DFT results

- thermal ALD of Ru on Ru(0001) from RuF5, then chd, doses: 10 Pa for 2 s then 100 Pa for 10 s, with 5 s purges, chd: 1,3-cyclohexadiene: a mean-field microkinetic model on r2SCAN+rVV10//rev-vdW-DF2 (worse than guessing on published processes) (remark: this model missed its lab check; no growth of Ru; that may be false, as this functional puts deposition too far uphill) net areal density of Ru atoms added per cycle at 100 °C 0.00 atoms/nm², net areal density of Ru atoms added per cycle at 300 °C 0.00 atoms/nm², net areal density of Ru atoms added per cycle at 400 °C 0.00 atoms/nm²